Calculated properties

Calculations on Zr3Te(100)/NaCl(100), coincidence cell 2 with r²SCAN+rVV10 (remark: this method failed a lab check: work of separation) yield a work of separation of 0.648 J/m².
Calculations on BaO(100)/YScO3(001) with r²SCAN+rVV10 yield a work of separation of 0.911 J/m², a shortest distance across of 2.12 Å and an interface dipole of -2.02 eV.
With r²SCAN+rVV10, we obtain for P63/mmc BN(0001) on F-43m BeSe(110) a work of separation of 0.246 J/m², a shortest distance across of 3.28 Å and an interface dipole of -0.132 eV.
With r²SCAN+rVV10, we obtain for CoSn2(101)/In6WO12(12-3-1) (remark: this method failed a lab check: work of separation) a work of separation of 1.01 J/m².